First-principles data

r2SCAN+U gives Ni2MgO3 (space group Immm, No. 71) a theoretical density of 5.72 g/cm^3 and an energy relative to the most stable decomposition products of 3 meV per atom.